C₁₀H₁₆N₄O₇Zn [#2] by r2SCAN+rVV10 → number of electrons in occupied 2p states per N atom 4.3, DOS-weighted average of E − E_VBM over occupied N 2p states -5.42 eV, number of electrons in occupied 1s states per H atom 0.5, DOS-weighted average of E − E_VBM over occupied H 1s states -6.35 eV, number of electrons in occupied 3d states per Zn atom 10, DOS-weighted average of E − E_VBM over occupied Zn 3d states -4.12 eV
C14H13IN2O3 [P-1] by r2SCAN+rVV10 → number of electrons in occupied 2p states per C atom 2.8, DOS-weighted average of E − E_VBM over occupied C 2p states -5.34 eV, number of electrons in occupied 1s states per H atom 0.7, DOS-weighted average of E − E_VBM over occupied H 1s states -5.93 eV, number of electrons in occupied 2p states per O atom 4.2, DOS-weighted average of E − E_VBM over occupied O 2p states -4.39 eV
EuCo₂Ga₈ [#55] by DFT (r2SCAN) → number of electrons in occupied 5d states per Eu atom 2.0, occupied Eu 5d band centre relative to E_F -3.69 eV, number of electrons in occupied 4f states per Eu atom 6.8, occupied Eu 4f band centre relative to E_F -0.52 eV, number of electrons in occupied 3d states per Co atom 8.0, occupied Co 3d band centre relative to E_F -1.95 eV
Pb2ZnCoO6 [R3] by r2SCAN+U → number of electrons in occupied 6s states per Pb atom 1.0, occupied Pb 6s band centre relative to E_F -7.56 eV, number of electrons in occupied 6p states per Pb atom 0.9, occupied Pb 6p band centre relative to E_F -4.14 eV, number of electrons in occupied 3d states per Zn atom 9.9, occupied Zn 3d band centre relative to E_F -4.78 eV
Ba₂LaUS₆ [#14] by r2SCAN+rVV10 → number of electrons in occupied 5p states per Ba atom 6.0, DOS-weighted average of E − E_VBM over occupied Ba 5p states -12.26 eV, number of electrons in occupied 5d states per La atom 1.8, number of electrons in occupied 4f states per La atom 0.2, DOS-weighted average of E − E_VBM over occupied La 4f states -1.40 eV, number of electrons in occupied 6d states per U atom 2.7
HfCrSb₄ [#8] by DFT (r2SCAN) → number of electrons in occupied 5d states per Hf atom 3.3, occupied Hf 5d band centre relative to E_F -2.44 eV, number of electrons in occupied 3d states per Cr atom 5.0, occupied Cr 3d band centre relative to E_F -2.08 eV, number of electrons in occupied 5s states per Sb atom 1.7, occupied Sb 5s band centre relative to E_F -9.32 eV
La₆GeAs₃P₂ [#12] by r2SCAN+rVV10 → number of electrons in occupied 5d states per La atom 1.9, number of electrons in occupied 4f states per La atom 0.2, occupied La 4f band centre relative to E_F -1.06 eV, number of electrons in occupied 4s states per Ge atom 1.5, occupied Ge 4s band centre relative to E_F -7.08 eV, number of electrons in occupied 4p states per Ge atom 3.0
Mg2Ga3Al3 [Pmmm] by DFT (r2SCAN) → number of electrons in occupied 4s states per Ga atom 1.3, occupied Ga 4s band centre relative to E_F -5.95 eV, number of electrons in occupied 4p states per Ga atom 2.4, occupied Ga 4p band centre relative to E_F -3.79 eV, number of electrons in occupied 3p states per Al atom 2.2, occupied Al 3p band centre relative to E_F -4.14 eV
Rb2NaPbBr5 [Cmc21] by r2SCAN+rVV10 → number of electrons in occupied 4p states per Rb atom 6.0, DOS-weighted average of E − E_VBM over occupied Rb 4p states -9.16 eV, number of electrons in occupied 6s states per Pb atom 2.0, DOS-weighted average of E − E_VBM over occupied Pb 6s states -6.28 eV, number of electrons in occupied 6p states per Pb atom 1.4, number of electrons in occupied 4p states per Br atom 5.6
YHfIn₆ [#123] by DFT (r2SCAN) → number of electrons in occupied 4d states per Y atom 2.4, occupied Y 4d band centre relative to E_F -2.44 eV, number of electrons in occupied 5d states per Hf atom 3.2, occupied Hf 5d band centre relative to E_F -2.33 eV, number of electrons in occupied 5s states per In atom 1.1, occupied In 5s band centre relative to E_F -5.81 eV
Rb₂ScSe₃ [#63] by r2SCAN+rVV10 → number of electrons in occupied 4p states per Rb atom 6.0, occupied Rb 4p band centre relative to E_F -11.26 eV, number of electrons in occupied 3d states per Sc atom 1.7, number of electrons in occupied 4p states per Se atom 4.8, occupied Se 4p band centre relative to E_F -2.24 eV
Sc6InAs2Te3 [C2/m] by DFT (r2SCAN) → number of electrons in occupied 3d states per Sc atom 1.8, occupied Sc 3d band centre relative to E_F -2.58 eV, number of electrons in occupied 5s states per In atom 1.3, occupied In 5s band centre relative to E_F -5.66 eV, number of electrons in occupied 5p states per In atom 2.7, occupied In 5p band centre relative to E_F -1.51 eV